Computed values

r²SCAN+rVV10 predicts that AlSi6C7H (space group P-3m1) (orbitals: Al C H Si) has a theoretical excess of a free layer's least direct gap over its band gap of 0.50 eV, a depth of a free layer's highest filled level below the vacuum's of 3.22 eV, a step in the vacuum level across a free layer of 0.00 eV, a theoretical excess of a free layer's band gap over the crystal's of 0.02 eV and a net moment of a free layer of 0 μB per nm².
rev-vdW-DF2 predicts that CuGaSe2 (space group P2/m) has a theoretical excess of a free layer's least direct gap over its band gap of 0.00 eV, a depth of a free layer's highest filled level below the vacuum's of 5.08 eV, a step in the vacuum level across a free layer of 0.00 eV, a theoretical excess of a free layer's band gap over the crystal's of 0.40 eV and a net moment of a free layer of 0 μB per nm².
r²SCAN+rVV10 gives Ga2InTe3 (space group C2/m) a theoretical excess of a free layer's least direct gap over its band gap of 0.00 eV, a depth of a free layer's highest filled level below the vacuum's of 5.25 eV, a step in the vacuum level across a free layer of 0.00 eV, a theoretical excess of a free layer's band gap over the crystal's of 0.37 eV and a net moment of a free layer of 0 μB per nm².
r²SCAN+rVV10 gives Cl6Li2V (space group R-3) (orbitals: Cl Li V) a theoretical excess of a free layer's least direct gap over its band gap of 0.00 eV, a depth of a free layer's highest filled level below the vacuum's of 7.35 eV, a step in the vacuum level across a free layer of 0.00 eV, a theoretical excess of a free layer's band gap over the crystal's of 0.08 eV and a net moment of a free layer of 3.1 μB per nm².
r²SCAN+rVV10 gives Bi2O4Pb (space group C2/m) a theoretical excess of a free layer's least direct gap over its band gap of 0.23 eV, a depth of a free layer's highest filled level below the vacuum's of 3.88 eV, a step in the vacuum level across a free layer of 0.00 eV, a theoretical excess of a free layer's band gap over the crystal's of 0.67 eV and a net moment of a free layer of 0 μB per nm².
r²SCAN+D4 predicts that Bi2Li4Te3Th2 (space group R-3m) has a theoretical excess of a free layer's least direct gap over its band gap of 0.43 eV, a depth of a free layer's highest filled level below the vacuum's of 5.54 eV, a step in the vacuum level across a free layer of 0.00 eV, a theoretical excess of a free layer's band gap over the crystal's of 0.03 eV and a net moment of a free layer of 0 μB per nm².
r²SCAN+rVV10 gives RuVO2F6 (space group Amm2) a theoretical excess of a free layer's least direct gap over its band gap of 0.00 eV, a depth of a free layer's highest filled level below the vacuum's of 9.39 eV, a step in the vacuum level across a free layer of 0.00 eV, a theoretical excess of a free layer's band gap over the crystal's of 0.04 eV and a net moment of a free layer of 0 μB per nm².
r²SCAN+rVV10 gives Pb2Bi2O4Se (space group I4/mmm) (orbitals: Bi O Pb Se) a theoretical excess of a free layer's least direct gap over its band gap of 0.77 eV, a depth of a free layer's highest filled level below the vacuum's of 3.70 eV, a step in the vacuum level across a free layer of 0.00 eV, a theoretical excess of a free layer's band gap over the crystal's of 0.05 eV and a net moment of a free layer of 0 μB per nm².
r²SCAN+D4 gives In2Se7 (space group P2_1/c) a theoretical excess of a free layer's least direct gap over its band gap of 0.00 eV, a depth of a free layer's highest filled level below the vacuum's of 5.38 eV, a step in the vacuum level across a free layer of 0.00 eV, a theoretical excess of a free layer's band gap over the crystal's of 0.13 eV and a net moment of a free layer of 0 μB per nm².